Calculated properties

| formula | symmetry | case | theory | remark | result |
|---|---|---|---|---|---|
| monoclinic In2BF5 | Cm | - | r2SCAN+rVV10 | - | volume per atom 16.2 Å3/atom |
| orthorhombic AuAsSe | Pca2_1 | - | r2SCAN+rVV10 | - | Pugh's ductility index (B/G) 2.21; longitudinal sound velocity 2.92 km s⁻¹; transverse speed of sound 1.55 km s⁻¹; average sound velocity 1.73 km s⁻¹; Debye temp. 181 K; κ_min 0.41 W/m·K |
| tetragonal Zn2Rh3Ti | P4/mmm | - | r2SCAN | - | 450 nm reflectance 53 %; 550 nm reflectance 48 %; 633 nm reflectance 51 %; 650 nm reflectance 52 % |
| tetragonal GaNi14W | P4/mmm | - | r2SCAN | - | saturation magnetic polarisation Js 0.40 T; spin polarization at EF -71 % |
| cubic CuNaRb2Cl6 | Fm-3m | - | r2SCAN+rVV10 | - | nearest-neighbour bond length d(Cu–Cl) 2.34 angstrom; nearest-neighbour bond length d(Na–Cl) 2.67 angstrom; nearest-neighbour bond length d(Rb–Cl) 3.55 angstrom |
| orthorhombic Zn3Cu3Pd2 | Pmmm | - | r2SCAN | - | bulk modulus B 153 GPa |
| hexagonal Zn6Au6Y | P6/mmm | - | r2SCAN | - | imaginary part of the interband dielectric function at 0.5 eV 90; imaginary part of the interband dielectric function at 0.75 eV 80; imaginary part of the interband dielectric function at 1 eV 61; imaginary part of the interband dielectric function at 1.25 eV 57; imaginary part of the interband dielectric function at 1.5 eV 37; imaginary part of the interband dielectric function at 2 eV 20 |
| orthorhombic AgCu3Ca4 | Pmm2 | - | r2SCAN | - | stiffness coefficient c11 53.8 GPa; stiffness coefficient c12 31.7 GPa; stiffness coefficient c13 28.5 GPa; stiffness coefficient c22 66.9 GPa; stiffness coefficient c23 30.7 GPa; stiffness coefficient c33 57.7 GPa |
| orthorhombic PtRhW | Imm2 | - | r2SCAN | - | calculated SOC-corrected band gap 0.00 eV |
| rhombohedral Cu9Y2Ca | R-3m | - | r2SCAN | - | 450 nm reflectance 53 %; 550 nm reflectance 65 %; 633 nm reflectance 68 %; 650 nm reflectance 69 % |
| orthorhombic C4H10N2O2 | Pnma | - | r2SCAN+rVV10 | - | oxygen electric field gradient (Vzz) -12.3 ×10²¹ V/m²; (Vxx − Vyy)/Vzz at the O site 0.61; O quadrupolar coupling constant CQ (absolute value) 7.61 MHz; max. NQR freq. (O) 2.15 MHz; nitrogen electric field gradient (Vzz) -4.84 ×10²¹ V/m²; (Vxx − Vyy)/Vzz at the N site 0.70 |
| triclinic C20H10O18Sm2 | P-1 | - | r2SCAN+rVV10 | - | electron effective mass along a direction 12° from [001] 3.0 m₀; CB effective mass me* at 16° from the a* direction 18 m₀; electron effective mass me* (12° off the b-axis) 30 m₀ |
| monoclinic InY6Si2Te3 | C2/m | - | r2SCAN+rVV10 | - | volume-specific absorption cross-section σ_abs/V of a small sphere in H₂O (400–700 nm) 16 μm²/μm³; volume-specific absorption cross-section σ_abs/V of a small sphere in H₂O (700–1350 nm) 8.8 μm²/μm³ |
| tetragonal AuV2TaN | P4/mmm | - | r2SCAN | - | calculated SOC-corrected band gap 0.00 eV |
| orthorhombic Ti2S | Pnma | - | r2SCAN | - | stiffness coefficient c11 273 GPa; stiffness coefficient c12 125 GPa; stiffness coefficient c13 31.4 GPa; stiffness coefficient c22 267 GPa; stiffness coefficient c23 119 GPa; stiffness coefficient c33 223 GPa |
| triclinic C8H26Br6O4S4Te | P-1 | - | r2SCAN+rVV10 shifted to the HSE06 gap | - | refractive index n for 589 nm light polarised at 37° to the c axis 2.01; refractive index at 589 nm in a direction 33° from the b axis 2.05; refractive index n at 18° from [100] (λ = 589 nm) 2.06 |
| Mg2OSe | Pmmn | - | r2SCAN | - | average Bader charge of Mg 1.72 e; average Bader charge of O -1.76 e; average Bader charge of Se -1.68 e |
| Sr2NiRhGe2 | Ibam | - | r2SCAN+rVV10 | - | bulk resistivity times mean free path along the axis where the product is largest 32.7 ×10⁻¹⁶ Ω m² |
| C7H5BrN2 | P21/c | - | r2SCAN+rVV10 | - | average Bader charge of C 0.27 e; average Bader charge of H 0.18 e; average Bader charge of N -1.34 e; average Bader charge of Br -0.10 e |
| orthorhombic ordered Sn0.5Ge0.5O2 | Cmmm | 119Sn Mössbauer parameters | r2SCAN | - | isomeric shift of Sn referred to CaSnO3 or SnO2 0.03 mm/s; QS(Sn) 0.25 mm/s; tin electric field gradient (Vzz) -2.91 ×10²¹ V/m²; (Vxx − Vyy)/Vzz at the Sn site 0.51 |
| La6RuRhIr2 | R3 | 99Ru Mössbauer spectrum | r2SCAN | - | Ru Mössbauer isomer shift with respect to ruthenium metal 0.13 mm/s; quadrupole coupling eQV_zz at the Ru site -0.42 mm/s; ruthenium electric field gradient (Vzz) -5.47 ×10²¹ V/m²; (Vxx − Vyy)/Vzz at the Ru site 0.00 |
| tetragonal Ga5AgTi4 | P4/mmm | - | r2SCAN | - | orbital-resolved DOS at EF for Ti 3d (eV⁻¹ per Ti atom) 1.04; orbital-resolved DOS at EF for Ag 4d (eV⁻¹ per Ag atom) 0.044; orbital-resolved DOS at EF for Ga 4s (eV⁻¹ per Ga atom) 0.025; orbital-resolved DOS at EF for Ga 4p (eV⁻¹ per Ga atom) 0.17 |
| monoclinic MnNbP | P2_1/m | - | r2SCAN | - | nearest-neighbour bond length d(Mn–P) 2.32 angstrom; nearest-neighbour bond length d(Nb–P) 2.57 angstrom |
| orthorhombic Ru3VSc2 | Cmmm | - | r2SCAN | - | interband ε2 averaged over 800–2500 nm 22 |
| MgAg2In | P4/mmm | - | r2SCAN | metallic, and in good metals electrons carry most of the heat | Pugh's ductility index (B/G) 3.59; longitudinal sound velocity 3.55 km s⁻¹; transverse speed of sound 1.60 km s⁻¹; average sound velocity 1.80 km s⁻¹; Debye temp. 201 K; κ_min 0.53 W/m·K |
| triclinic C23H34O3 | P1 | - | r2SCAN+rVV10 | - | stiffness coefficient c45 -2.2 GPa; stiffness coefficient c46 -1.1 GPa; stiffness coefficient c56 0.0 GPa |
| trigonal UCaTlBr6 | P-31c | - | r2SCAN+U shifted to the HSE06 gap | - | refractive index extrapolated to infinite wavelength 1.84; ε∞ 3.37; real part of the complex refractive index at 589 nm 1.90; long-wavelength refractive-index anisotropy 0.017; optical anisotropy Δn (589 nm) 0.019; Abbe number Vd 16 |
| orthorhombic Sn2PtRh3 | Pmc2_1 | - | r2SCAN | - | imaginary part of the interband dielectric function at 3 eV 12; imaginary part of the interband dielectric function at 5 eV 8.2 |
| tetragonal Bi2Ag2O2SeS | P4mm | - | r2SCAN | - | volume per atom 18.5 Å3/atom |
| tetragonal InTiSc2C | P4/mmm | - | r2SCAN | - | G-modulus 94.9 GPa; Young modulus 224 GPa; Poisson's ratio 0.18; ρ 5.04 g/cm3; bulk modulus 117 GPa; universal anisotropy 0.06 |
| orthorhombic SnLaSb2 | C222_1 | - | r2SCAN+rVV10 | - | volume per atom 29.7 Å3/atom |
| rhombohedral Ag2CaSrBr6 | R3 | - | r2SCAN+rVV10 | - | strontium electric field gradient (Vzz) 0.64 ×10²¹ V/m²; (Vxx − Vyy)/Vzz at the Sr site 0.00; Sr quadrupolar coupling constant CQ (absolute value) 4.70 MHz; max. NQR freq. (Sr) 0.784 MHz; calcium electric field gradient (Vzz) 0.078 ×10²¹ V/m²; (Vxx − Vyy)/Vzz at the Ca site 0.00 |